According to optB88-vdW//r2SCAN+rVV10, SiH2I2 adsorbed on amorphous SiO2 with 4.1 OH per nm² (1.45 nm² cell) (remark: not checked against measurements; one patch of a glass that a learned potential made; the slab has a lower form) has an energy of molecular adsorption, with negative values meaning bound of -0.90 eV.